DFT results

Q: What does DFT-PBEsol give for a film, in (100) orientation, of intermetallic Sc2ZrIn (approximately 13 Å in thickness, {110}-oriented in the parent tetragonal frame, titanium in place of the outermost scandium)?
A: The vacuum work function is 3.74 eV.

Q: What does BEEF-vdW give for a (10-10)-oriented hexagonal intermetallic ScNiSn surface (P-62m) (12.3 Å thick film)?
A: The vacuum work function is 3.86 eV.

Q: What does DFT-PBEsol give for a (100)-oriented monoclinic intermetallic Y2Rh2Zn surface (C2/c) (14.3 Å thick film)?
A: The vacuum work function is 3.39 eV.

Q: What does DFT-PBEsol give for the (110) face of orthorhombic Fe3Al2B2 (iron aluminum boride) (Cmmm) (5.7 Å thick film)?
A: The vacuum work function is 4.55 eV.

Task: estimate the hybrid DFT (HSE06) result for a (10-10)-oriented trigonal intermetallic ZrRh3Zn2 surface (P-3m1) (3.8 Å thick film).
Answer: vacuum work function 4.02 eV

Q: What does r²SCAN-L give for a film, in (110) orientation, of Co2ZnSi (cobalt zinc silicide) (about 11 Å thick, orientation given in the ordered crystal's axes, with iridium in place of the outermost cobalt)?
A: The vacuum work function is 4.82 eV.

Q: What does hybrid DFT (HSE06) give for a (101)-oriented tetragonal intermetallic CaAg4Zn2 surface (I4/mmm) (12.5 Å thick film)?
A: The vacuum work function is 4.06 eV.

Task: estimate the DFT-PBEsol result for the (100) surface of Sc2Pd2Sn (P4/mbm) (15.0 Å film).
Answer: vacuum work function 3.51 eV